First-principles data

We ran r2SCAN+rVV10 on a (10-10) slab of hexagonal SbSc2Te (P63/mmc) and found that its work function is 3.93 eV.
When the (001) surface of WTc2H (Immm) is calculated with r2SCAN+rVV10, the work function is 4.52 eV.
When the (101) surface of LaOs2B2 (Fddd) is calculated with r²SCAN, the work function is 3.76 eV.
We ran r²SCAN on a (102) slab of tetragonal CaP2Rh2 (I4/mmm) and found that its work function is 4.06 eV.
When the (201) surface of Li2Pd2H3 (Cmmm) is calculated with r²SCAN, the work function is 3.98 eV.
We ran r²SCAN on the (01-18) surface of MnNi4Ga3 (R-3m) and found that its work function is 4.75 eV.
We ran r²SCAN on a (02-21) slab of rhombohedral AlIrSi6 (R-3) and found that its work function is 4.45 eV.
When a (221) slab of cubic Br3GeMg3 (Pm-3m) is calculated with GGA-PBEsol, the work function is 4.63 eV.
We ran r²SCAN on the (221) surface of VWTc2 (Fm-3m) and found that its work function is 4.27 eV.
When the (131) surface of TaW2B (Cmcm) is calculated with GGA-PBEsol, the work function is 4.55 eV.
When the (191) surface of Hf2Ta6MoSn3 (Cccm) is calculated with r²SCAN, the work function is 3.95 eV.
We ran r²SCAN on the (101) surface of Pb5Te4I (I4/m) and found that its work function is 3.74 eV.
We ran r²SCAN on a (221) slab of tetragonal ordered Hg0.5Cd0.5In (P4/mmm) and found that its work function is 3.97 eV.
We ran r²SCAN on a (111) slab of orthorhombic DyN2Ta (Pnma) and found that its work function is 3.21 eV.
We ran r²SCAN on a (103) slab of tetragonal Bi2LiY (P4/nmm) and found that its work function is 4.12 eV.
We ran r²SCAN on a (211) slab of cubic NbTc2W (Fm-3m) and found that its work function is 4.12 eV.